According to DFT-r2SCAN, triclinic Y6Bi17RhO36 [P1, #1] has a calculated bandgap of 1.0 eV.
According to DFT-HSE06, orthorhombic SiSe [Cmc21, #36] has a calculated minimum direct band gap of 1.37 eV.
According to PBE0, Lu17Al6MoO36 [P1] has a calculated bandgap of 4.3 eV.
At the r2SCAN+rVV10 level, TbVO3 [Pnma] shows an average volume per atom of 11 Å³ per atom.
At the r2SCAN+rVV10 level, ZnZrNb2O8 [P2] shows a bulk modulus B0 of 167 GPa.
At the DFT-r2SCAN level, C14 MgCo2 shows a maximum magnetic moment on an individual atom of 1.87 μ_B, a magnetization of 0.94 T, an abs(P(EF)) of 61 % and a min(E_non-FM) − EFM of 67 meV per magnetic atom.
According to DFT-r2SCAN, monoclinic La3Ni2Ga3 [C2/m, #12] has a calculated density of 6.92 g/cm^3, a decomposition energy ΔEd (compound minus competing phases) of 45 meV atom⁻¹, a cohesion energy of 4.29 eV/atom and an electronic density of states at the Fermi level N(EF) of 0.69 per eV per atom.
According to an optimally tuned hybrid (PBE-based, with a spin-orbit correction), orthorhombic Ag2PbGeS4 [Ama2, #40] has a calculated Eg^dir − Eg (optimally tuned hybrid) of 0.07 eV.
At the DFT-PBEsol level, the (001) surface of orthorhombic PrNiSi2 [Cmcm, #63] (NM calculation) shows a vacuum work function of 3.9 eV.
According to r2SCAN+rVV10, ScRh3B [Pm-3m] has a bulk modulus B0 of 220 GPa.
According to DFT-PBEsol, tetragonal LaRhGe3 [I4mm, #107] has a magnetic moment per atom of 0.0 μB per atom.
According to DFT-HSE06, trigonal Ge3TeSe2 [P3m1, #156] has a calculated bandgap of 0.7 eV.